DFT results

DFT (PBE) predicts that Ta substituting for Mo in WMoN2 in P63/mmc (1 in 8) has a length of lattice vector a of 2.865 angstrom, a lattice parameter c of 11.52 angstrom, a ⟨dNN⟩ (dopant site, 6-fold coordination) of 2.240 angstrom and a relative change in mean atomic volume of 0.439 %.

DFT (PBEsol) predicts that substitutional As on the Se site (As(Se)) in a sheet of ordered AlSe0.5S0.5 (1 out of 9) has a length of lattice vector a of 3.643 angstrom, a separation of the outermost nuclei along the surface normal of 4.908 angstrom, a ⟨dNN⟩ (dopant site, 3-fold coordination) of 2.386 angstrom and a ΔA_atom/A_atom of 0.803 %.

DFT (PBE) predicts that ordered Sn0.5Si0.5O2 in No. 65 has a length of lattice vector a of 6.326 angstrom, a b-axis lattice constant of 6.503 angstrom and a lattice parameter c of 2.976 angstrom.

r2SCAN meta-GGA gives GaIn2P3 in No. 156 a length of lattice vector a of 4.068 angstrom and a lattice parameter c of 10.00 angstrom.

DFT (PBEsol) predicts that substitutional Ga on the In site (Ga(In)) (10-fold site) in InTe in No. 140 (1 out of 16) has a length of lattice vector a of 8.278 angstrom, a lattice parameter c of 7.070 angstrom, a ⟨dNN⟩ (dopant site, 10-fold coordination) of 3.467 angstrom and a relative change in mean atomic volume of -0.824 %.

DFT (PBEsol) gives Ga2NbScSb2 in No. 6 a length of lattice vector a of 3.937 angstrom, a b-axis lattice constant of 3.924 angstrom, a lattice parameter c of 7.780 angstrom, a crystallographic density Dx of 7.438 g/cm³, a mean NN distance of 2.801 angstrom and a mean Ga–neighbor distance (6 nearest neighbors) of 2.804 angstrom.

DFT (PBE) gives alpha-cristobalite SiO2 in P41212 a length of lattice vector a of 5.084 angstrom, a lattice parameter c of 7.099 angstrom, a crystallographic density Dx of 2.175 g/cm³, a mean NN distance of 1.626 angstrom and a mean Si–neighbor distance (4 nearest neighbors) of 1.626 angstrom. In experiments on it, a = 4.97, c = 6.93 Å (low cristobalite) and the density is 2.26 g/cm³ (cristobalite, X-ray density, phase in fly ash sintered at 1200 C, X-ray diffraction).

DFT (PBEsol) gives GaInS3 in No. 9 a length of lattice vector a of 11.54 angstrom, a b-axis lattice constant of 6.666 angstrom, a lattice parameter c of 7.220 angstrom, a crystallographic density Dx of 3.920 g/cm³, a mean NN distance of 2.305 angstrom and a β (conventional cell) of 121.1 °.

r2SCAN meta-GGA gives VNbN2 in No. 25 a length of lattice vector a of 2.769 angstrom, a b-axis lattice constant of 2.860 angstrom and a lattice parameter c of 4.923 angstrom.

DFT (PBE) gives Hg12S11I in C2 a length of lattice vector a of 15.95 angstrom, a b-axis lattice constant of 8.749 angstrom and a lattice parameter c of 9.949 angstrom.

DFT (PBE) gives a nanosheet of GeCrTe3 a length of lattice vector a of 6.900 angstrom and a separation of the outermost nuclei along the surface normal of 3.437 angstrom.

r2SCAN+D3(BJ) predicts that Sb substituting for Se (site 2 of 2) in MoSSe in P-6m2 (1 in 12) has a length of lattice vector a of 3.227 angstrom, a lattice parameter c of 25.62 angstrom, a ⟨dNN⟩ (dopant site, 3-fold coordination) of 2.785 angstrom and a relative change in mean atomic volume of 0.773 %.

DFT (PBEsol) predicts that a (10-10) film of TaMoN2 (about 7 Å thick) has a length of lattice vector a of 2.863 angstrom, a b-axis lattice constant of 5.735 angstrom, a mean NN distance of 2.120 angstrom and a separation of the outermost nuclei along the surface normal of 6.216 angstrom.

PBE+D3(BJ) predicts that ordered Hf0.8Zr0.2S2 in No. 12 has a length of lattice vector a of 21.97 angstrom, a b-axis lattice constant of 3.607 angstrom, a lattice parameter c of 8.488 angstrom, a crystallographic density Dx of 5.777 g/cm³, a mean NN distance of 2.536 angstrom and a β (conventional cell) of 105.8 °.

DFT (PBE) predicts that SnSr2SbP2 in No. 99 has a length of lattice vector a of 4.415 angstrom, a lattice parameter c of 8.957 angstrom, a crystallographic density Dx of 4.543 g/cm³, a mean NN distance of 2.677 angstrom and a mean Sb NN distance of 2.479 angstrom.

r2SCAN meta-GGA gives substitutional Se on the N site (Se(N)) (next to 6 Ti) in ordered Hf0.4Ti0.6N in No. 71 (10% Se doping) a length of lattice vector a of 3.164 angstrom, a b-axis lattice constant of 4.469 angstrom, a lattice parameter c of 15.80 angstrom, a ⟨dNN⟩ (dopant site, 6-fold coordination) of 2.483 angstrom and a relative change in mean atomic volume of 7.314 %.